Computed values

DFT (r2SCAN) run on LiHfZrN₃ (R-3m, #166) finished: enthalpy of formation = -1.58 eV atom⁻¹
DFT (r2SCAN) run on CaCdUF₈ (I-4m2, #119) finished: mass per unit volume = 5.50 g/cm³, cohesive energy of the solid = 5.04 eV atom⁻¹
DD-r2SCANH run on MgSO4·H2O (C2/c) finished: calculated band gap E_g = 10.53 eV
DFT (PBE) run on Sc₂Rh₅GaB₂ (P4/mbm, #127) finished: calculated band gap E_g = 0.00 eV
DFT (r2SCAN) run on Cs4Co2Fe2O9 (P-3) finished: enthalpy of formation = -1.56 eV atom⁻¹
DFT (r2SCAN) run on Pb₂PdGe₂O₇ (C2/c, #15) finished: enthalpy of formation = -1.41 eV atom⁻¹
LAK run on Cs4Ba3Mg10P10 (R-3m) finished: mass per unit volume = 3.21 g/cm³, energy relative to the most stable decomposition products = 70 meV atom⁻¹
hybrid DFT (HSE06) run on KCoF4 (Pmm2) finished: net magnetization = 0.11 Bohr magnetons per atom